Calculated properties

InGaAl2P4 in Pm, no. 6, shear strain of +4.5% between the [001] and [100] directions / PET-MAD-S 1.6 (machine-learned potential) / E_strained − E_unstrained 5.133 meV atom⁻¹ / τ 1.647 GPa
Hf4ZrTa5Si6 in P3, no. 143, under biaxial strain of +3.6% in the (0001) plane, other dimensions fixed / PET-OMat-S (machine-learned potential) / E_strained − E_unstrained 51.29 meV atom⁻¹ / ⟨σ_∥⟩ (tension positive) 11.98 GPa
Sn3Si in P-4m2, no. 115, -3% (100) biaxial strain / PET-OMAD-S (machine-learned potential) / E_strained − E_unstrained 14.29 meV atom⁻¹ / ⟨σ_∥⟩ (tension positive) -2.439 GPa
rhombohedral LaAlO3 in R-3c, +1% biaxial strain in the (11-20) plane / CHGNet 0.3.0+D3(BJ) (machine-learned potential) / E_strained − E_unstrained 2.163 meV atom⁻¹ / ⟨σ_∥⟩ (tension positive) 3.230 GPa